monoclinic Zn<sub>2</sub>Cu<sub>4</sub>SiGeS<sub>8</sub> (C2); mTASK; computed E<sub>g</sub>: 1.66 eV